DFT results

formula	case	theory	remark	binding energy offset of the hafnium 4f7/2 photoemission peak from the substrate's own peak [eV]
clean m-HfO2(001)	surface Hf atom (bonded to 5 O, and to O of the adsorbate; 0.8 Å below the adsorbate-free surface's top heavy atom) beside intact adsorbed H2O, coverage 0.95 per nm²	HSE06 ΔSCF on r2SCAN+rVV10 geometries	its lab check passed, but had no case like this; the surface is metastable, as it has a lower form; at best metastable, as a reacted form is lower; less sure for a transition metal in a compound	0.16